Simulation summary

Hf on La's site next to a vacancy of O in hexagonal La2O3 in P-3m1 (charge 0, spin 1/2, on the O site with 4 La at a mean 2.39 Å, about Cs symmetry, nucleus: La with 7 O at 2.36 to 2.69 Å, 3.9 Å from the atom with the most spin, mean of 2 alike) was studied in DD-PBE0 on HSE06 geometries (remark: hardly checked against measurements for such a metal; this charge is never the stable one; the orbital term is left out, and may be large; the isotropic part lacks core polarization), where its isotropic ¹³⁹La hyperfine coupling a equals 7.70 MHz and its axial ¹³⁹La hyperfine coupling b (A∥ = a + 2b) equals 0.41 MHz.